Relaxed structures from a DFT study of an In vacancy near the interface of Al2O3 on As-terminated In0.5Ga0.5As(001)

They can include metastable forms and reference structures, such as a clean host or a free molecule. Learned potentials proposed many of the starting structures, and made any amorphous part.

A periodic cell (Al58As56Ga24H4In23O81, charge -2, net moment 1 μB), relaxed in r2SCAN:
246
Lattice="11.849 0 0 0 11.7451 0 -0.5169 -0.4714 31.2563" pbc="T T T"
As 3.942 4.752 0.086
As 0.989 0.68 0.239
As 8.112 7.582 0.269
As 10.658 4.755 0.382
H 5.213 5.513 0.411
As 0.62 6.463 0.527
As 8.406 1.557 0.716
As 3.459 9.353 0.661
As 9.712 9.395 0.662
In 5.977 2.655 1.28
In 0.076 2.722 1.54
In 5.767 8.575 1.582
Ga 2.743 11.506 1.664
Ga 2.593 5.672 1.868
Ga 9.009 5.801 1.88
Ga 8.586 11.188 1.852
In 11.811 8.552 2.063
As 10.012 1.28 2.796
As 4.266 1.318 2.919
As 7.323 4.279 2.957
As 4.157 7.103 3.184
As 1.488 4.036 3.307
As 7.229 9.889 3.34
As 1.44 10.227 3.424
As 10.145 7.165 3.526
Ga 8.687 2.727 4.402
In 5.745 5.596 4.615
In 5.686 11.599 4.585
Ga 2.882 2.546 4.674
Ga 2.833 8.61 4.681
In 11.755 5.54 4.77
Ga 8.776 8.65 4.915
As 1.371 0.921 5.796
As 10.292 10.319 5.859
As 7.396 1.263 6.003
As 10.056 4.05 6.072
As 4.201 4.104 6.111
As 1.475 7.119 6.149
As 7.333 7.057 6.14
As 4.211 10.066 6.137
In -0.064 2.504 7.359
In 11.625 8.704 7.444
Ga 8.82 11.487 7.426
Ga 2.822 5.603 7.543
Ga 8.734 5.595 7.548
Ga 2.762 11.547 7.493
In 5.824 2.668 7.564
In 5.786 8.575 7.602
As 1.414 4.104 8.932
As 4.178 1.213 9.022
As 10.113 1.227 8.967
As 4.158 7.081 9.026
As 10.102 7.134 8.972
As 1.446 10.042 9.013
As 7.415 10.095 8.994
As 7.371 4.176 9.06
Ga 2.809 2.715 10.438
Ga 8.786 2.707 10.44
In 11.671 5.601 10.406
In 5.739 5.642 10.516
Ga 2.785 8.546 10.465
Ga 8.739 8.609 10.462
In -0.152 11.523 10.457
In 5.805 11.516 10.496
As 1.413 1.306 11.931
As 1.387 7.066 11.93
As 7.339 7.15 11.948
As 4.207 9.985 11.925
As 7.402 1.316 11.954
As 10.114 4.14 11.973
As 4.14 4.156 12.001
As 10.111 10.082 11.977
Ga 2.823 11.527 13.246
Ga 8.692 5.636 13.337
Ga 8.79 -0.104 13.412
Ga 2.697 5.594 13.429
In -0.158 8.57 13.43
In -0.137 2.727 13.535
In 5.82 2.757 13.485
In 5.776 8.575 13.522
As 4.154 1.192 14.764
As 9.989 7.074 14.824
As 1.446 10.185 14.761
As 7.435 10.208 14.844
As 4.03 7.054 14.885
As 7.331 4.358 15.003
As 10.143 1.284 15.097
As 1.401 4.182 15.113
Ga 2.872 8.805 16.216
Ga 8.803 8.719 16.266
In 5.65 11.479 16.324
Ga 2.796 2.465 16.397
Ga 8.7 2.869 16.414
In 5.547 5.68 16.54
In 11.533 5.733 16.453
In -0.069 11.458 16.563
As 0.765 7.932 17.467
As 6.599 7.941 17.505
H 8.425 0.299 17.758
As 2.108 0.545 17.794
As 7.316 1.335 17.758
As 4.543 3.504 17.766
As 4.666 9.558 17.83
As 10.649 9.419 17.884
As 9.963 4.532 18.262
H 1.086 7.639 18.921
Al 2.994 3.996 19.438
O 9.627 -0.21 19.762
O 1.395 4.712 19.761
Al -0.185 3.801 19.871
O 6.88 5.936 19.855
Al 6.915 7.886 19.909
O -0.017 2.013 19.969
Al 8.636 5.754 20.009
Al 1.553 1.097 20.077
Al 7.456 1.779 20.182
O 6.939 9.665 20.185
O 4.541 0.402 20.335
O 8.767 7.538 20.428
Al 10.395 1.102 20.519
O 9.111 2.376 20.55
Al 8.341 10.711 20.524
O 2.732 2.532 20.62
O 3.812 5.216 20.555
O 6.109 2.834 20.723
Al 5.646 10.879 20.664
Al 4.491 2.026 20.751
Al 5.467 5.796 20.892
O 7.144 0.211 20.975
Al 2.122 5.898 21.041
O 5.447 7.567 21.093
O 1.111 -0.056 21.305
O 2.632 7.578 21.415
O 11.133 3.911 21.605
O 0.377 6.45 21.591
O 8.733 5.014 21.652
Al 9.827 8.305 21.693
O -0.323 8.954 21.857
O 9.11 9.934 21.917
Al 9.313 3.367 22.048
Al 4.146 8.371 22.027
O 4.749 10.09 22.048
O 10.481 0.807 22.302
O 6.219 5.178 22.421
Al 1.074 7.918 22.381
Al 0.619 10.468 22.398
O 4.399 2.73 22.486
Al 6.168 3.375 22.48
O 1.975 4.829 22.508
Al 0.165 5.054 22.629
O 7.786 2.612 22.708
Al 2.717 3.274 22.781
Al 7.897 5.952 22.97
O 9.274 7.228 23.022
O 1.918 9.466 23.039
O 1.234 2.497 23.317
Al 9.691 10.93 23.263
Al 11.403 1.911 23.35
Al 4.79 11.044 23.612
O 10.09 3.061 23.703
O 4.098 7.769 23.732
O 5.875 0.814 23.787
O 11.374 10.786 23.849
O 8.469 0.139 24.094
O 3.527 0.586 24.142
Al 7.429 1.582 24.116
O 1.227 7.353 24.069
O 7.069 7.156 24.207
O 6.1 3.193 24.334
O 11.404 5.244 24.309
O 6.136 10.102 24.42
Al 4.631 2.002 24.506
O 8.279 4.912 24.451
O 3.231 3.369 24.633
Al 8.766 7.812 24.638
Al 2.568 8.627 24.568
O 9.018 9.536 24.556
Al 5.39 7.23 24.804
Al 9.943 4.339 24.939
O 3.754 10.032 24.86
O -0.032 1.45 25.014
Al 7.702 10.559 25.042
Al 1.498 2.457 25.214
Al 6.673 4.607 25.208
O 5.138 5.523 25.321
Al 0.807 6.133 25.298
Al -0.165 -0.222 25.432
Al 3.001 -0.233 25.689
Al 3.588 4.691 25.834
O 2.469 5.982 25.907
O 1.336 10.814 25.943
O 7.8 1.676 25.963
O 9.495 7.071 25.993
Al 5.303 9.915 26.025
O 0.938 3.781 26.199
O 2.44 1.379 26.277
O 4.93 2.064 26.335
O 5.321 8.158 26.317
O 2.21 8.514 26.319
O 10.292 0.118 26.525
O 9.818 3.49 26.485
Al 9.458 1.716 26.693
O 7.08 10.339 26.669
O 6.808 4.075 26.85
O 0.265 6.803 26.835
O 4.398 11.184 26.894
Al 6.508 2.322 27.033
Al 10.577 7.614 27.235
O 11.117 9.322 27.272
Al 1.117 9.631 27.354
O 3.391 3.944 27.469
Al 2.103 7.055 27.469
Al 3.428 2.127 27.556
Al 1.099 3.769 27.947
Al 10.602 10.882 28.033
Al 5.192 7.692 28.053
O 3.801 6.628 28.201
Al 7.65 10.119 28.348
Al 9.674 3.778 28.378
Al 6.722 4.913 28.404
O 6.572 6.649 28.401
O 0.45 11.198 28.37
O 9.335 2.009 28.454
O 8.339 8.556 28.461
O 1.783 2.203 28.598
O 1.613 5.453 28.639
O 11.346 4.184 28.663
O 1.745 8.522 28.661
Al 4.723 11.31 28.675
O 6.858 2.133 28.759
O 8.441 4.99 28.78
O 10.329 6.832 28.826
O 4.691 9.231 28.789
O 9.036 11.191 28.775
O 4.394 1.419 28.87
Al 3.556 5.039 29.006
Al 8.415 6.922 29.112
O 6.516 11.281 29.11
O 5.316 4.234 29.183
O 2.957 11.095 29.192
Al 1.534 0.524 29.367
Al 8.05 0.887 29.425
Al -0.117 5.8 29.386
Al 3.036 9.333 29.607
Al 5.406 2.527 29.86
H 9.465 9.366 30.507

A periodic cell (Al58As56Ga24H4In23O81, charge -1), relaxed in r2SCAN:
246
Lattice="11.849 0 0 0 11.7451 0 -0.5169 -0.4714 31.2563" pbc="T T T"
As 7.934 2.142 0.2
As 4.13 4.813 0.243
As 0.926 0.845 0.275
As 8.118 7.88 0.285
H 5.231 5.858 0.351
As 10.855 5.128 0.473
As 0.818 6.877 0.639
As 9.648 9.817 0.681
As 3.399 9.561 0.798
In 11.686 2.84 1.621
In 5.812 3.098 1.647
Ga 2.722 0.018 1.654
In 5.767 8.833 1.679
Ga 8.604 0.148 1.78
Ga 9.069 6.138 1.857
Ga 2.644 5.823 1.969
In 11.739 8.982 2.204
As 4.294 1.418 2.998
As 7.501 4.524 3.069
As 10.236 1.278 3.204
As 7.373 10.218 3.216
As 1.478 4.123 3.274
As 4.215 7.258 3.256
As 10.215 7.368 3.587
As 1.586 10.61 3.649
Ga 8.799 2.81 4.459
In 5.782 -0.051 4.64
Ga 2.894 2.663 4.632
In 5.797 5.737 4.693
In -0.028 5.667 4.763
Ga 2.904 8.751 4.779
Ga 8.777 8.853 4.886
As 1.467 0.887 5.722
As 10.309 10.424 5.929
As 7.43 1.4 6.06
As 4.211 4.181 6.112
As 10.108 4.195 6.081
As 1.504 7.238 6.178
As 7.402 7.203 6.16
As 4.343 10.133 6.196
In 11.704 2.513 7.33
Ga 2.832 5.669 7.542
In 11.606 8.76 7.487
Ga 2.833 11.538 7.518
Ga 8.806 11.564 7.469
In 5.82 2.755 7.6
Ga 8.77 5.7 7.579
In 5.843 8.609 7.691
As 1.427 4.098 8.873
As 4.183 1.268 9.027
As 10.114 1.263 9.004
As 4.171 7.114 9.046
As 10.126 7.19 9.025
As 1.464 10.085 9.022
As 7.443 10.156 9.049
As 7.39 4.26 9.064
Ga 2.809 2.753 10.445
In -0.162 5.596 10.397
Ga 8.787 2.776 10.458
Ga 2.796 8.581 10.48
Ga 8.761 8.663 10.514
In -0.126 11.563 10.484
In 5.801 11.563 10.521
In 5.754 5.688 10.55
As 1.425 1.348 11.947
As 1.397 7.079 11.913
As 4.215 10.016 11.934
As 7.41 1.36 11.958
As 4.149 4.184 12.002
As 10.126 4.176 11.987
As 7.352 7.194 11.972
As 10.138 10.126 12.003
Ga 2.828 -0.194 13.255
Ga 8.796 -0.066 13.428
Ga 2.703 5.62 13.429
Ga 8.697 5.668 13.356
In -0.146 8.576 13.435
In 5.823 2.784 13.498
In 5.781 8.609 13.543
In -0.139 2.751 13.553
As 4.162 1.207 14.763
As 10 7.096 14.837
As 1.454 10.195 14.758
As 4.033 7.077 14.881
As 7.443 10.236 14.854
As 7.337 4.378 15.009
As 10.143 1.307 15.107
As 1.408 4.207 15.108
Ga 2.875 8.818 16.224
In 5.651 -0.245 16.335
Ga 8.81 8.741 16.276
Ga 2.798 2.485 16.385
Ga 8.702 2.891 16.433
In 5.538 5.69 16.536
In 11.542 5.743 16.461
In -0.071 11.463 16.556
As 0.775 7.94 17.47
As 6.603 7.942 17.497
As 4.544 3.512 17.75
H 8.423 0.312 17.755
As 2.111 0.552 17.768
As 7.312 1.346 17.758
As 4.676 9.566 17.831
As 10.66 9.429 17.893
As 9.967 4.504 18.239
H 1.105 7.656 18.924
Al 2.983 3.952 19.43
O 9.6 -0.261 19.754
O 1.38 4.666 19.755
O 6.854 5.894 19.834
Al -0.195 3.748 19.861
Al 6.895 7.84 19.904
O -0.033 1.959 19.961
Al 8.613 5.706 19.975
Al 1.542 1.049 20.06
Al 7.429 1.742 20.19
O 6.917 9.612 20.194
O 4.503 0.344 20.334
O 8.753 7.482 20.408
Al 10.377 1.046 20.508
O 9.099 2.325 20.533
Al 8.316 10.662 20.521
O 2.716 2.485 20.607
O 3.792 5.165 20.558
Al 5.613 10.82 20.649
O 6.06 2.785 20.723
Al 4.455 1.96 20.771
Al 5.445 5.749 20.878
O 7.114 0.164 20.959
Al 2.102 5.842 21.043
O 5.428 7.516 21.095
O 1.111 -0.118 21.279
O 2.613 7.518 21.427
O 11.114 3.87 21.588
O 8.709 4.961 21.611
O 0.359 6.399 21.604
Al 9.819 8.238 21.675
O -0.334 8.895 21.858
O 9.099 9.862 21.893
Al 9.302 3.324 22.021
Al 4.123 8.313 22.036
O 4.715 10.032 22.037
O 10.471 0.739 22.29
O 6.203 5.131 22.41
Al 1.059 7.859 22.401
Al 0.625 10.409 22.379
O 4.36 2.662 22.505
Al 6.137 3.329 22.474
O 1.952 4.767 22.505
Al 0.149 4.995 22.63
O 7.759 2.559 22.66
Al 2.676 3.215 22.8
Al 7.884 5.9 22.93
O 9.245 7.163 23.006
O 1.906 9.406 23.05
Al 9.704 10.838 23.234
O 1.202 2.422 23.334
Al 11.375 1.842 23.355
Al 4.755 10.976 23.601
O 5.85 0.752 23.744
O 10.071 3.008 23.678
O 4.075 7.722 23.746
O 11.38 10.727 23.832
O 8.434 0.011 24.016
Al 7.439 1.47 24.013
O 3.498 0.511 24.141
O 1.206 7.304 24.098
O 6.063 3.163 24.322
O 11.409 5.178 24.316
O 7.05 7.058 24.258
O 8.272 4.854 24.388
O 6.098 10.013 24.397
Al 4.595 1.941 24.454
O 9.023 9.429 24.547
O 3.181 3.305 24.64
Al 2.542 8.568 24.597
Al 8.777 7.704 24.653
Al 5.357 7.191 24.83
Al 9.921 4.304 24.904
O 3.731 9.967 24.875
O -0.084 1.391 25.036
Al 7.686 10.441 24.985
Al 6.639 4.633 25.123
Al 1.47 2.386 25.248
O 5.075 5.484 25.295
Al 0.778 6.093 25.331
Al -0.174 -0.301 25.421
Al 2.981 -0.303 25.702
O 7.854 1.664 25.797
Al 3.561 4.62 25.841
O 2.427 5.894 25.962
O 9.538 6.944 25.985
Al 5.287 9.85 26.021
O 1.314 10.731 25.961
O 2.414 1.296 26.303
O 4.892 1.966 26.27
O 0.916 3.679 26.267
O 9.808 3.449 26.439
O 5.283 8.096 26.368
O 2.195 8.429 26.361
O 10.26 0.011 26.486
Al 9.483 1.65 26.597
O 7.076 10.255 26.619
Al 6.511 2.327 26.758
O 6.788 4.093 26.77
O 0.254 6.715 26.897
O 4.367 11.09 26.918
Al 10.551 7.517 27.291
O 11.103 9.229 27.296
Al 1.096 9.546 27.379
O 3.465 3.852 27.469
Al 2.058 6.96 27.531
Al 3.444 2.037 27.568
Al 1.023 3.67 28.013
Al 10.57 10.802 28.008
Al 5.126 7.614 28.11
Al 9.623 3.699 28.278
O 3.76 6.511 28.276
Al 7.648 9.997 28.289
O 9.324 1.922 28.358
O 6.842 1.971 28.404
Al 6.701 4.851 28.374
O 8.379 8.445 28.364
O 0.403 11.136 28.398
O 6.525 6.585 28.483
O 1.797 2.137 28.628
O 11.269 4.072 28.713
O 1.713 8.446 28.712
O 8.997 11.105 28.735
Al 4.687 11.2 28.69
O 8.41 4.895 28.797
O 1.605 5.264 28.766
O 4.4 1.325 28.922
O 10.297 6.733 28.887
O 4.604 9.131 28.882
Al 3.538 4.879 29.01
O 6.484 11.128 29.041
Al 7.949 0.794 29.216
O 5.373 4.073 29.211
Al 8.405 6.867 29.152
O 2.903 11.038 29.21
Al 1.489 0.473 29.375
Al -0.254 5.64 29.591
Al 5.642 2.34 29.698
Al 2.953 9.291 29.675
H 9.705 9.44 30.543

A periodic cell (Al58As56Ga24H4In23O81, charge -1), relaxed in r2SCAN:
246
Lattice="11.849 0 0 0 11.7451 0 -0.5169 -0.4714 31.2563" pbc="T T T"
As 7.955 2.011 0.242
As 4.101 4.614 0.183
As 1.005 0.819 0.3
As 8.15 7.806 0.263
As 10.768 4.949 0.438
H 5.174 5.682 0.352
As 0.682 6.743 0.616
As 9.816 9.609 0.728
As 3.503 9.635 0.783
Ga 3.034 0.172 1.344
In 11.796 2.817 1.648
In 5.806 8.677 1.588
In 5.823 3.005 1.683
Ga 8.564 11.593 1.651
Ga 2.574 5.698 1.841
Ga 9.075 6.04 1.832
In 0.28 9.069 2.653
As 10.02 1.308 3.088
As 4.204 1.444 3.091
As 7.495 4.455 3.099
As 4.191 7.123 3.088
As 7.255 10.156 3.208
As 1.423 4.154 3.347
As 10.222 7.37 3.481
As 11.49 11.402 4.208
Ga 2.567 8.628 4.331
Ga 8.697 2.822 4.601
In 5.752 5.729 4.633
Ga 8.672 8.735 4.724
In 5.648 11.607 4.651
Ga 2.8 2.753 4.765
In 11.679 5.673 4.805
As 1.356 1.202 6.033
As 3.97 10.113 5.986
As 10.126 10.305 5.997
As 7.293 1.376 6.06
As 1.498 7.179 6.131
As 7.293 7.25 6.139
As 10.027 4.212 6.175
As 4.198 4.253 6.156
Ga 2.772 -0.105 7.542
Ga 8.741 -0.008 7.518
In -0.092 2.761 7.541
In -0.109 8.736 7.492
In 5.656 8.766 7.518
In 5.768 2.807 7.647
Ga 2.808 5.73 7.603
Ga 8.683 5.775 7.577
As 10.101 1.375 9.042
As 4.157 7.225 9.04
As 10.084 7.282 8.985
As 7.372 10.206 8.958
As 4.161 1.317 9.086
As 1.438 4.274 9.057
As 7.349 4.323 9.088
As 1.441 10.17 9.06
In -0.173 -0.115 10.514
In 5.822 -0.107 10.532
Ga 2.807 2.821 10.515
Ga 8.752 2.851 10.495
In 11.651 5.765 10.468
Ga 2.787 8.658 10.506
Ga 8.708 8.743 10.471
In 5.716 5.777 10.552
As 4.222 10.091 11.942
As 1.404 1.401 11.973
As 7.4 1.429 11.996
As 4.144 4.272 12.042
As 10.108 4.264 12.002
As 1.385 7.2 11.974
As 7.338 7.266 11.967
As 10.086 10.183 12.004
Ga 2.825 -0.133 13.272
Ga 8.681 5.746 13.371
Ga 8.789 0.003 13.452
In 5.816 2.863 13.526
Ga 2.69 5.704 13.459
In -0.173 8.68 13.474
In -0.149 2.829 13.565
In 5.775 8.675 13.554
As 4.159 1.27 14.775
As 1.456 10.27 14.79
As 4.032 7.149 14.908
As 9.989 7.163 14.858
As 7.438 10.296 14.871
As 7.34 4.445 15.032
As 10.148 1.372 15.121
As 1.405 4.275 15.124
Ga 8.805 8.805 16.299
Ga 2.875 8.883 16.257
In 5.649 -0.184 16.351
Ga 2.801 2.549 16.395
Ga 8.716 2.953 16.445
In 11.539 5.804 16.475
In -0.063 -0.206 16.582
In 5.537 5.748 16.552
As 0.776 7.998 17.486
As 6.608 7.991 17.515
H 8.44 0.355 17.735
As 4.566 3.55 17.75
As 2.131 0.613 17.782
As 7.332 1.392 17.756
As 10.665 9.494 17.907
As 4.695 9.625 17.863
As 9.996 4.529 18.25
H 1.099 7.709 18.94
Al 3.008 3.959 19.44
O 9.604 -0.24 19.757
O 1.406 4.671 19.762
O 6.881 5.899 19.833
Al -0.17 3.757 19.868
Al 6.921 7.844 19.914
O -0.008 1.968 19.976
Al 8.639 5.712 19.984
Al 1.57 1.064 20.082
Al 7.459 1.752 20.188
O 6.941 9.613 20.209
O 4.506 0.355 20.338
O 8.778 7.488 20.412
Al 10.399 1.056 20.513
O 9.128 2.338 20.535
Al 8.329 10.672 20.529
O 3.82 5.165 20.571
Al 5.617 10.819 20.622
O 2.742 2.504 20.651
O 6.09 2.796 20.722
Al 4.49 1.967 20.782
O 7.119 0.173 20.943
Al 5.476 5.747 20.883
Al 2.13 5.844 21.052
O 5.455 7.514 21.097
O 1.141 -0.116 21.286
O 2.637 7.521 21.424
O 11.14 3.876 21.596
O 8.735 4.962 21.617
O 0.387 6.398 21.61
Al 9.845 8.245 21.675
O -0.305 8.898 21.857
O 9.129 9.872 21.893
Al 9.332 3.328 22.03
Al 4.148 8.313 22.032
O 4.734 10.032 22.025
O 10.498 0.741 22.293
O 6.234 5.13 22.415
Al 1.085 7.859 22.402
Al 0.657 10.408 22.381
O 4.404 2.658 22.513
Al 6.174 3.329 22.476
O 1.982 4.766 22.512
Al 0.18 4.995 22.638
O 7.792 2.553 22.662
Al 2.706 3.203 22.768
Al 7.916 5.901 22.937
O 9.282 7.163 23.004
O 1.935 9.402 23.052
Al 9.738 10.847 23.234
O 1.234 2.417 23.323
Al 11.406 1.842 23.358
Al 4.789 10.97 23.59
O 5.884 0.742 23.748
O 10.102 3.006 23.688
O 4.106 7.711 23.738
O 11.414 10.728 23.832
O 8.466 0.013 24.018
Al 7.467 1.472 24.025
O 3.529 0.502 24.133
O 1.238 7.299 24.099
O 7.088 7.061 24.25
O 6.105 3.147 24.325
O 11.443 5.173 24.323
Al 4.629 1.932 24.449
O 8.305 4.85 24.395
O 6.132 10.003 24.383
O 9.062 9.429 24.544
O 3.216 3.29 24.631
Al 8.816 7.705 24.649
Al 2.578 8.558 24.593
Al 5.392 7.177 24.815
Al 9.956 4.302 24.919
O 3.765 9.956 24.865
O -0.039 1.385 25.033
Al 7.717 10.435 24.975
Al 6.677 4.614 25.13
Al 1.517 2.379 25.232
O 5.115 5.47 25.287
Al 0.816 6.085 25.33
Al -0.134 -0.304 25.421
Al 3.017 -0.315 25.693
O 7.888 1.651 25.815
Al 3.598 4.604 25.827
O 2.47 5.884 25.953
O 9.581 6.932 25.971
Al 5.322 9.835 26.006
O 1.35 10.721 25.968
O 2.453 1.285 26.295
O 4.933 1.95 26.27
O 0.962 3.67 26.255
O 5.315 8.082 26.35
O 2.239 8.417 26.359
O 10.302 0.01 26.487
O 9.85 3.442 26.455
Al 9.518 1.647 26.611
O 7.111 10.231 26.608
Al 6.546 2.31 26.781
O 6.82 4.074 26.774
O 0.296 6.706 26.897
O 4.411 11.083 26.9
Al 10.584 7.505 27.284
O 11.144 9.215 27.285
Al 1.135 9.526 27.376
O 3.506 3.832 27.457
Al 2.109 6.941 27.523
Al 3.488 2.016 27.557
Al 1.074 3.654 27.997
Al 10.601 10.782 27.996
Al 5.172 7.599 28.09
Al 9.677 3.688 28.309
O 3.812 6.493 28.275
O 8.437 8.426 28.343
Al 7.69 9.973 28.276
O 9.361 1.911 28.375
O 6.875 1.971 28.436
Al 6.747 4.842 28.369
O 0.426 11.117 28.408
O 6.572 6.576 28.452
O 1.83 2.115 28.619
O 11.332 4.062 28.716
O 1.659 5.265 28.729
O 1.758 8.424 28.711
O 9.032 11.09 28.723
Al 4.73 11.182 28.67
O 8.452 4.887 28.787
O 4.437 1.305 28.918
O 10.345 6.705 28.872
O 4.649 9.122 28.852
Al 3.597 4.851 28.994
O 6.525 11.113 29.021
Al 8.453 6.846 29.139
Al 7.979 0.771 29.218
O 5.421 4.068 29.215
O 2.931 11.021 29.17
Al 1.522 0.454 29.349
Al -0.143 5.65 29.535
Al 5.656 2.33 29.724
Al 3.007 9.277 29.656
H 9.51 9.508 30.53

A periodic cell (Al58As56Ga24H4In23O81, charge -1), relaxed in r2SCAN:
246
Lattice="11.849 0 0 0 11.7451 0 -0.5169 -0.4714 31.2563" pbc="T T T"
As 0.904 0.884 0.236
As 7.927 2.11 0.202
As 4.109 4.651 0.166
H 5.179 5.722 0.329
As 8.137 7.777 0.275
As 10.638 4.866 0.41
As 0.685 6.496 0.491
As 9.606 9.758 0.618
As 3.726 9.877 0.847
Ga 2.745 0.318 1.627
In 11.613 2.775 1.712
In 5.821 3.03 1.698
Ga 8.609 0.104 1.822
In 5.899 8.615 1.766
In 11.696 8.64 1.835
Ga 2.606 5.612 1.887
Ga 9.072 6.012 1.899
As 2 9.897 2.679
As 7.531 4.42 3.117
As 4.236 1.508 3.15
As 4.276 7.01 3.153
As 7.372 10.193 3.24
As 10.256 1.154 3.284
As 1.426 4.079 3.326
As 10.221 7.362 3.548
Ga 8.841 2.744 4.528
Ga 3.004 8.562 4.6
In 5.887 5.666 4.731
In 5.75 11.664 4.661
Ga 2.804 2.728 4.846
In -0.066 5.668 4.785
Ga 8.838 8.898 4.891
As 1.322 1.038 5.855
As 10.362 10.486 5.927
As 7.399 1.387 6.081
As 10.098 4.208 6.14
As 1.512 7.265 6.121
As 7.405 7.274 6.142
As 4.18 10.151 6.104
As 4.225 4.258 6.179
In -0.036 2.643 7.433
Ga 2.738 -0.087 7.513
In 11.65 8.819 7.479
Ga 8.843 11.609 7.482
In 5.82 2.781 7.635
Ga 2.844 5.765 7.58
Ga 8.759 5.755 7.576
In 5.791 8.717 7.615
As 4.184 1.295 9.049
As 10.128 1.353 9.01
As 1.448 4.243 8.965
As 10.138 7.247 9.008
As 1.47 10.141 9.046
As 7.431 10.209 9.02
As 7.393 4.308 9.073
As 4.191 7.212 9.055
In -0.161 5.701 10.45
In -0.14 -0.12 10.483
In 5.822 -0.128 10.533
Ga 2.827 2.818 10.46
Ga 8.795 2.824 10.47
In 5.756 5.746 10.543
Ga 2.809 8.652 10.502
Ga 8.756 8.714 10.488
As 1.431 1.4 11.946
As 7.419 1.415 11.977
As 4.162 4.249 12.018
As 10.129 4.235 12.002
As 1.409 7.166 11.954
As 7.362 7.244 11.968
As 4.232 10.076 11.955
As 10.13 10.175 11.999
Ga 2.834 -0.135 13.261
Ga 8.803 -0.019 13.433
Ga 2.712 5.681 13.444
Ga 8.703 5.725 13.364
In 5.831 2.842 13.507
In -0.146 8.653 13.456
In 5.795 8.652 13.549
In -0.126 2.804 13.552
As 4.169 1.262 14.771
As 10.008 7.15 14.85
As 1.47 10.256 14.78
As 4.048 7.126 14.904
As 7.456 10.276 14.862
As 7.348 4.428 15.021
As 10.162 1.352 15.108
As 1.42 4.255 15.118
Ga 2.883 8.864 16.245
In 5.659 -0.205 16.328
Ga 8.824 8.79 16.293
Ga 2.805 2.531 16.391
Ga 8.721 2.932 16.424
In 11.551 5.787 16.463
In -0.058 -0.23 16.572
In 5.552 5.728 16.551
As 0.786 7.98 17.483
As 6.614 7.981 17.507
H 8.439 0.342 17.728
As 7.331 1.379 17.737
As 2.129 0.602 17.784
As 4.558 3.531 17.768
As 10.678 9.474 17.912
As 4.7 9.616 17.853
As 9.982 4.524 18.235
H 1.119 7.693 18.935
Al 2.984 3.965 19.432
O 9.583 -0.252 19.748
O 1.382 4.673 19.757
O 6.862 5.897 19.832
Al -0.192 3.751 19.855
Al 6.902 7.841 19.906
O -0.028 1.96 19.969
Al 8.622 5.71 19.968
Al 1.551 1.056 20.078
Al 7.443 1.747 20.162
O 6.917 9.606 20.209
O 4.479 0.359 20.331
O 8.761 7.484 20.401
Al 10.378 1.047 20.497
O 9.109 2.33 20.524
Al 8.303 10.669 20.52
O 3.795 5.17 20.567
Al 5.587 10.816 20.599
Al 4.479 1.981 20.742
O 2.714 2.514 20.669
O 6.085 2.8 20.704
O 7.093 0.172 20.923
Al 5.454 5.746 20.877
Al 2.105 5.848 21.048
O 5.433 7.511 21.097
O 1.122 -0.118 21.287
O 2.613 7.522 21.433
O 11.119 3.869 21.585
O 8.718 4.96 21.604
O 0.362 6.398 21.612
Al 9.823 8.245 21.664
O -0.328 8.896 21.858
O 9.104 9.871 21.885
Al 9.311 3.324 22.015
Al 4.128 8.311 22.032
O 4.707 10.032 22.014
O 10.475 0.732 22.28
O 6.216 5.129 22.409
Al 1.058 7.857 22.411
Al 0.633 10.406 22.379
O 4.394 2.655 22.492
Al 6.157 3.326 22.46
O 1.959 4.763 22.503
Al 0.158 4.987 22.627
O 7.773 2.555 22.654
Al 2.683 3.188 22.703
Al 7.896 5.898 22.921
O 9.248 7.167 22.992
O 1.905 9.401 23.061
Al 9.716 10.854 23.217
Al 11.389 1.838 23.335
O 1.215 2.414 23.292
Al 4.764 10.971 23.576
O 5.863 0.739 23.743
O 10.081 2.997 23.673
O 4.081 7.72 23.745
O 11.386 10.727 23.829
O 8.441 0.013 24.005
Al 7.446 1.473 24.01
O 3.505 0.502 24.119
O 1.207 7.301 24.113
O 6.081 3.151 24.314
O 11.412 5.171 24.311
O 7.058 7.055 24.256
Al 4.603 1.936 24.424
O 8.285 4.849 24.38
O 6.101 9.997 24.376
O 9.03 9.431 24.542
O 3.194 3.289 24.603
Al 8.781 7.709 24.634
Al 2.549 8.562 24.598
Al 5.366 7.19 24.826
Al 9.929 4.291 24.899
O 3.739 9.963 24.865
O -0.049 1.391 25.011
Al 7.686 10.441 24.96
Al 6.65 4.626 25.105
Al 1.507 2.387 25.194
O 5.086 5.478 25.279
Al 0.789 6.062 25.328
Al -0.155 -0.294 25.409
Al 2.988 -0.31 25.682
O 7.87 1.658 25.796
Al 3.57 4.606 25.797
O 2.453 5.897 25.941
O 9.551 6.945 25.958
Al 5.291 9.851 26.002
O 1.325 10.723 25.958
O 0.95 3.691 26.213
O 2.427 1.292 26.274
O 4.907 1.942 26.251
O 9.828 3.446 26.444
O 5.289 8.1 26.368
O 2.216 8.429 26.374
O 10.289 0.03 26.483
Al 9.49 1.658 26.602
O 7.077 10.264 26.597
Al 6.521 2.316 26.749
O 6.794 4.081 26.75
O 0.268 6.699 26.902
O 4.357 11.067 26.924
Al 10.555 7.53 27.253
O 11.116 9.232 27.278
O 3.479 3.835 27.432
Al 1.107 9.541 27.378
Al 3.47 2.017 27.533
Al 2.101 6.945 27.503
Al 1.064 3.65 27.956
Al 10.584 10.807 27.992
Al 5.144 7.613 28.108
Al 9.652 3.697 28.304
Al 6.721 4.848 28.343
O 3.791 6.499 28.264
O 8.386 8.443 28.34
Al 7.656 9.997 28.262
O 9.338 1.923 28.368
O 6.847 1.961 28.399
O 0.419 11.12 28.397
O 6.543 6.581 28.455
O 1.815 2.125 28.589
O 11.317 4.082 28.668
O 1.643 5.278 28.679
O 1.707 8.418 28.729
O 9.004 11.105 28.711
Al 4.688 11.187 28.692
O 8.429 4.91 28.752
O 10.315 6.737 28.842
O 4.405 1.312 28.908
O 4.593 9.103 28.922
Al 3.591 4.851 28.968
O 6.484 11.105 29.031
Al 8.415 6.854 29.112
Al 7.959 0.792 29.215
O 5.392 4.072 29.181
O 2.906 11.014 29.236
Al 1.5 0.477 29.361
Al -0.128 5.695 29.376
Al 5.642 2.333 29.699
Al 2.94 9.263 29.684
H 9.546 9.417 30.442
